Simulation summary

Within r2SCAN+rVV10, a Cl atom (bonded to W, and to Ir of the surface; Cl-W 2.58 Å, Cl-surface Ir 2.40 Å) of intact adsorbed WOCl4 on Ir(111) slab with a p(2×2) array of O adatoms in threefold fcc positions (¼ monolayer) (coverage 0.98 × 10¹⁴ cm⁻²) (remark: partly dissociated, with a bond stretched by over 18%; at best metastable, as a reacted form is lower; a bond of the surface opens) is found to have a height above the adsorbate-free surface's top heavy atom of 1.2 Å.

Within r2SCAN+rVV10, an N atom (bonded to 2 C and Zr; N-C 1.45 Å, N-Zr 2.06 Å) of intact adsorbed Zr(NEtMe)4 on pristine Cu(111) (coverage 0.67 × 10¹⁴ cm⁻²) is found to have a height above the adsorbate-free surface's top heavy atom of 3.0 Å.

Within r2SCAN+rVV10, an O atom (in C9H9O3Ru; bonded to C; O-C 1.14 Å) of the adsorbed product of the step Ru(dmbd)(CO)3 → C9H9O3Ru* + H* (Ru(dmbd)(CO)3 dissociates at a C-H bond of one of the diene's methyls; dmbd = 2,3-dimethylbutadiene) on Pt(111) slab with a p(2×2) array of O adatoms in threefold fcc positions (¼ monolayer) (coverage 0.94 × 10¹⁴ cm⁻²) (remark: the program warned about the relaxation's electronic state; the product may have lower forms) is found to have a height above the adsorbate-free surface's top heavy atom of 3.4 Å.

An O atom (bonded to C; O-C 1.15 Å; one of 2 alike) of intact adsorbed dicobalt hexacarbonyl tert-butylacetylene on bare RuAl(110) (coverage 1.00 per nm²) was studied in r2SCAN+rVV10 (remark: partly dissociated, with a bond stretched by over 18%; at best metastable, as a reacted form is lower), where its height above the adsorbate-free surface's top heavy atom equals 5.0 Å.

Within r2SCAN+rVV10, an F atom (bonded to C; F-C 1.37 Å; one of 3 alike) of intact adsorbed hexafluoroacetylacetone (enol) on bare (100) face of MgO (coverage 0.71 × 10¹⁴ cm⁻²) (remark: at best metastable, as a reacted form is lower; a bond of the surface opens) is found to have a height above the adsorbate-free surface's top heavy atom of 2.5 Å.

A C atom (in C4F4; bonded to F and 2 C; C-F 1.35 Å, C-C 1.35 to 1.45 Å) of reacted hexafluorobutadiene (split into 2 × F (on Al) and C4F4 (on Al)) on pristine Al(111) (coverage 0.91 × 10¹⁴ cm⁻²) was studied in r2SCAN+rVV10 (remark: other products may be lower), where its height above the adsorbate-free surface's top heavy atom equals 2.4 Å.

An F atom (bonded to Al of the surface; F-surface Al 1.64 Å) of the adsorbed product of the step WF5* → WF4* + F* (earlier: WF6 dissociates at its bond to F) on bare (0001) surface of α-Al2O3 (coverage 0.73 × 10¹⁴ cm⁻²) was studied in r2SCAN+rVV10 (remark: the product may have lower forms), where its height above the adsorbate-free surface's top heavy atom equals 2.4 Å.

Within r2SCAN+rVV10, a Si atom (in Cl4Si2; bonded to 2 Cl and Si, and to O of the surface; Si-Cl 2.04 Å, Si-Si 2.36 Å, Si-surface O 1.60 Å) of reacted Si2Cl6 (split into Cl4Si2 (on O) and 2 × Cl (on Ga)) on bare β-Ga2O3 (010) surface (coverage 0.73 × 10¹⁴ cm⁻²) (remark: the surface is metastable, as it has a lower form; other products may be lower) is found to have a height above the adsorbate-free surface's top heavy atom of 2.5 Å.

Within r2SCAN+rVV10, a Hf atom (bonded to 3 N and C, and to 3 Co and Si of the surface) of intact adsorbed HfCp(NMe2)3 on clean CoSi2(111) surface with Si–Co–Si trilayer termination (coverage 0.91 × 10¹⁴ cm⁻²) (remark: partly dissociated, with a bond stretched by over 18%) is found to have a height above the adsorbate-free surface's top heavy atom of 1.8 Å.

Within r2SCAN+rVV10, a C atom (bonded to O and Mo; C-O 1.21 Å, C-Mo 1.95 Å; one of 2 alike) of intact adsorbed Mo(CO)6 on bare (10-10) face of AlN (coverage 1.08 × 10¹⁴ cm⁻²) (remark: a bond of the surface opens) is found to have a height above the adsorbate-free surface's top heavy atom of 2.5 Å.

Within r2SCAN+rVV10, a Cl atom (bonded to Al; Cl-Al 2.07 Å) of intact adsorbed AlCl3 on Si(100)-(2×1) with the dangling bond of every dimer atom saturated by one F (coverage 0.85 × 10¹⁴ cm⁻²) (remark: at best metastable, as a reacted form is lower) is found to have a height above the adsorbate-free surface's top heavy atom of 3.0 Å.

A Cl atom (bonded to Si; Cl-Si 2.21 Å) of intact adsorbed Si2Cl6 on clean monoclinic ZrO2(-111) slab (coverage 0.75 × 10¹⁴ cm⁻²) was studied in r2SCAN+rVV10 (remark: at best metastable, as a reacted form is lower), where its height above the adsorbate-free surface's top heavy atom equals 3.9 Å.

Within r2SCAN+rVV10, a Cl atom (bonded to Al, and to Zn of the surface; Cl-Al 2.38 Å, Cl-surface Zn 2.30 Å) of intact adsorbed AlCl3 on hydroxylated (0001) surface of wurtzite ZnO with 5.6 bridging OH groups per nm² (coverage 0.92 × 10¹⁴ cm⁻²) (remark: the slab has an unscreened polarization field; partly dissociated, with a bond stretched by over 18%; at best metastable, as a reacted form is lower; a bond of the surface opens) is found to have a height above the adsorbate-free surface's top heavy atom of 1.0 Å.

Within r2SCAN+rVV10, a Cl atom (in Cl3Si; bonded to Si; Cl-Si 2.05 Å) of the adsorbed product of the step Si2Cl6 → SiCl3* + SiCl3* (SiCl3 = trichlorosilyl) on Ru(0001)-(2×2) with 0.25 ML of O in hcp sites (coverage 0.99 × 10¹⁴ cm⁻²) (remark: the product may have lower forms) is found to have a height above the adsorbate-free surface's top heavy atom of 2.7 Å.

Within r2SCAN+rVV10, a Xe atom (no bond to the surface) of reacted XeF2 (split into Xe (with no bond to the surface), F (on Ga) and F (on As)) on bare (110) face of GaAs (coverage 0.74 × 10¹⁴ cm⁻²) (remark: other products may be lower) is found to have a height above the adsorbate-free surface's top heavy atom of 2.3 Å.